Simulation summary

When wurtzite GaN co-doped with Li (12.5% of cation sites) and Si (25% of cation sites) (stress-free, one quasi-random Ga30Si12Li6N48 cell, single domain) is calculated with DFT (PBEsol) (remark: the same calculation in r2SCAN+rVV10 missed its lab check), the piezoelectric tensor component d33 is 3.0 pm/V, the piezoelectric tensor component d31 is -1.5 pm/V, the piezoelectric tensor component d15 is -2.9 pm/V and the effective piezoelectric coefficient d33,f of a clamped film along c is 2.26 pm/V.
We ran optB88-vdW//rev-vdW-DF2 on the reaction CH3CHC(O)CHCCHCHCH* + O* → CH3CHC(O)CHCCHCHC* + OH* on Ru(0001) (remark: the same calculation in rev-vdW-DF2 missed its lab check) and found that its barrier height from the separately adsorbed reactants is 1.52 eV.
When the nitrogen-carbon pair (N_O–C_O) in alpha-quartz silicon dioxide (charge 0, C1 symmetry, local vibrational mode: the 2nd highest of 2, shared by the defect's C and N, in a phonon gap) is calculated with r2SCAN meta-GGA, the proportion of the vibrational mode's kinetic energy localised on the carbon of the defect is 0.31, the proportion of the vibrational mode's kinetic energy localised on the nitrogen of the defect is 0.21, the normalised kinetic energy distribution (KED) weight of the O atom contributing more to the mode out of 2 nearby is 0.14, the fractional contribution of a nearby oxygen atom to the kinetic energy of the mode (lesser of 2 such contributions) is 0.08, the fraction of the mode's kinetic energy on a Si atom 1.75 Å from the defect's N atom is 0.07 and the fraction of the mode's kinetic energy on a Si atom 1.88 Å from the defect's C atom is 0.05.
When an O atom (neighbours Zn at 1.92 Å (which has 4 O), In at 2.09 Å (6 O), In at 2.15 Å (5 O)) in amorphous In-Zn oxide (In:Zn = 1:3) (defect-free, quenched sample 1) is calculated with r2SCAN meta-GGA (remark: not checked against measurements; a learned potential made the glass), the initial-state O 1s core-level binding energy shift relative to the O average in the defect-free film is -0.67 eV.
We ran ωB97M-V//ωB97X-D3(BJ) on the gas-phase dissociative electron attachment e⁻ + AsOCl → AsO + Cl⁻ (remark: not checked against measurements) and found that its thermodynamic threshold energy at 0 K is -0.15 eV.
When an O2 molecule at an interstitial site in amorphous InGaZnO with an In:Ga:Zn ratio of 3:1:1 (at a site beside a void where it rests at charge 0 as a triplet O2 molecule, with O bonded to no metal, and O bonded to no metal, Fermi level at the conduction band minimum, against O2 gas) is calculated with HISS (remark: a learned potential made the glass; not checked against measurements, and a related check on crystals missed; without dispersion; one site in one model), the formation energy in charge state 0 is 1.08 eV, the formation energy in charge state -1 is -0.21 eV and the formation energy in charge state -2 is -0.80 eV.
We ran B2GP-PLYP-D3(BJ)//ωB97X-D3(BJ) on the gas-phase ion-pair formation e⁻ + ZrCpMe3 → ZrMe3⁺ + Cp⁻ + e⁻ (remark: not checked against measurements) and found that its thermodynamic threshold energy at 0 K is 9.08 eV.
We ran PW6B95-D3(BJ)//ωB97X-D3(BJ) on the gas-phase reaction CH3CH2OH + cyclo[CH2SiH2CH2SiH2] → CH3CH2OSiH2CH2SiH2CH3 (second reactant: a molecular model of a carbosilane ring of two Si; surface modeled: a low-k organosilicate) (remark: not checked against measurements) and found that its enthalpic barrier at 298 K from infinitely separated reactants along the singlet reaction path is 107.2 kJ/mol.
We ran DFT-LDA on Hf0.5Zr0.5O2 in the polar orthorhombic Pca2_1 phase ((101) film at -2% biaxial strain, one quasi-random Hf16Zr16O64 cell, single domain, axis 1 the long one and 3 along the polarization as counted from fluorite) (remark: not checked against measurements) and found that its out-of-plane d33,f of a substrate-clamped film is -4.72 pm/V.
We ran r²SCAN+rVV10 on AlMe3 adsorbed on bare Si(100), with buckled dimers (p(2×2)) (coverage 0.85 per nm², reacted: split into AlC2H6 (on Si) and CH3 (on Si), 1 Al-C bond opened) and found that its d_min(Al_ads-Si_surf) is 2.58 Å and its d_min(C_ads-Si_surf) is 1.89 Å.
When rhodium atoms randomly occupying silicon lattice sites in rhodium silicide (RhSi) (Pnma) (6.0 per 100 lattice sites, or 12% of the Si sites) is calculated with LDA on PBEsol geometries (remark: many defects may have changed form on relaxing; a cell changed shape, which a film might not allow), the Fermi-level DOS per atom is 0.45 states/(eV atom).
When a single Cu adatom on W(110) with 0.25 ML Ni substituted into the top layer is calculated with transition-state theory on RPBE with r²SCAN+rVV10's prefactor (remark: not checked against measurements; the added element's arrangement is assumed), the per-path rate constant for hopping in the lowest-barrier direction at 25 °C is 1e+06 s⁻¹, the per-path rate constant for hopping in the lowest-barrier direction at 100 °C is 2e+07 s⁻¹, the per-path rate constant for hopping in the lowest-barrier direction at 250 °C is 5.8e+08 s⁻¹ and the per-path rate constant for hopping in the lowest-barrier direction at 400 °C is 3.8e+09 s⁻¹.
We ran one-shot HSE06 on r²SCAN+rVV10 orbitals and geometries on a free-standing (011) film of 8 cation layers cut from polar orthorhombic (Pca21) HfO2 (polar axis c, with 1 × (O replaced by 2 F) on each face per 37 Å² cell) (remark: this method missed its lab check; it may have no barrier to the lower form; only metastable; the k-mesh can miss a band edge) and found that its bulk-referenced IP on the positive side of the polarization is 8.29 eV and its ionization energy from the bulk VBM at the negative polar surface is 9.61 eV.
We ran rev-vdW-DF2 on the reaction COH* → OH* + C* on Si-terminated C49-TiSi2(021) (axes a < c < b) (remark: not checked against measurements) and found that its reaction energy relative to isolated adsorbed species, without coadsorbate interactions is -1.97 eV.
When wurtzite Al0.83Sc0.17N with 12.5% Lu on the cation sublattice (stress-free, one quasi-random Al34Sc8Lu6N48 cell, uniform polarization reversal through the layered hexagonal structure) is calculated with DFT (PBEsol) (remark: the same calculation in r2SCAN+rVV10 missed its lab check; real films switch at far lower fields), the Ec (intrinsic, max. path slope, forward) is 12.8 MV/cm and the Ec,int from the path's maximum slope, backward direction is 13.8 MV/cm.
We ran optB88-vdW//rev-vdW-DF2 on the reaction Al(acac)(CH3)* → Al(CH3)* + acac* on Al-terminated RuAl(100) (acac: acetylacetonate) (remark: this method puts whole depositions too far uphill) and found that its reaction energy relative to isolated adsorbed species, without coadsorbate interactions is 2.04 eV.
We ran r²SCAN+rVV10 on single Na atom on free-standing ML 1T-TiS2 with a top-bottom S vacancy pair at the shortest possible separation (where it lands) and found that its q_Bader(Na) is 0.91 e, its d_min(Na–S) is 2.80 Å and its d_min(Na–Ti) is 3.52 Å.
When Ti migration by the vacancy mechanism in Zr (P63/mmc) (on Zr's site, paired with a vacancy of Zr) is calculated with PBEsol on r²SCAN geometries (remark: the same calculation in r2SCAN missed its lab check on differences between solutes), the activation energy of diffusion with equilibrium vacancies is 2.98 eV and the activation energy of diffusion at a fixed vacancy concentration is 0.80 eV.
When the Cl_S defect in freestanding single-layer 2H-MoS2 at −2% biaxial strain is calculated with dielectric-dependent range-separated hybrid r²SCAN (remark: such values missed their lab check), the (0/+1) charge transition level above the VBM is 1.70 eV, the (0/+1) charge transition level below the CBM is 1.31 eV, the absolute (+1/0) transition level (vacuum level = 0) is -4.87 eV, the (-1/0) charge transition level above the VBM is 2.63 eV, the (-1/0) charge transition level below the CBM is 0.38 eV and the absolute (0/-1) transition level (vacuum level = 0) is -3.95 eV.
When the reaction O-[C6H15Si]* + MoCl5 → O-MoCl4* + [C6H15Si]Cl at a full inhibitor layer of butyl(dimethylamino)dimethylsilane (bound by SiMe2(nBu)(NMe2) + H* → SiC6H15* + C2H7N; 2.7 per nm²), less one molecule per cell, on amorphous Al2O3 with 7.2 OH per nm² (1.11 nm² cell) is calculated with r²SCAN+rVV10 (remark: not checked against measurements; from a constrained structure, not a true saddle; one patch of a glass that a learned potential made; the reference layer relaxed to a lower form; the slab has a lower form; the true top may be higher), the apparent activation energy relative to the separated reactants is 0.45 eV and the activation barrier from the adsorbed state is 1.68 eV.
We ran DFT (PBEsol) on vacancy-compensated La-doped Hf0.5Zr0.5O2 (monoclinic, P21/c) with 6.25% La on cation sites and 1.56% vacancies on O sites (clamped to the polar phase's (001) plane at -2% biaxial strain, in its own lowest orientation, one quasi-random Hf15Zr15La2O63 cell) (remark: not checked against measurements) and found that its calculated band gap (counting any defect levels) is 3.54 eV.
We ran DFT (PBEsol) on BaTiO3 with the perovskite structure ((111) film at -2% biaxial strain, space group R3m) (remark: not checked against measurements) and found that its strain energy relative to the unstrained cell is 49.3 meV per formula unit and its average in-plane normal stress (positive in tension) is -6.9 GPa.
When the gas-phase dissociative electron attachment e⁻ + Ru(acac)2(CO) → Ru(acac)2⁻ + CO (acac: acetylacetonato) is calculated with PBE0-D3(BJ)//ωB97X-D3(BJ) (remark: not checked against measurements), the thermodynamic threshold energy at 0 K is 0.83 eV.
When a copper adatom on molybdenum (100) is calculated with r²SCAN+rVV10 (remark: this method missed its lab check on barriers; the slab's magnetism may be an artefact), the adatom migration barrier for hopping in the most favourable direction is 0.767 eV and the hopping diffusion barrier along the second easiest direction is 0.798 eV.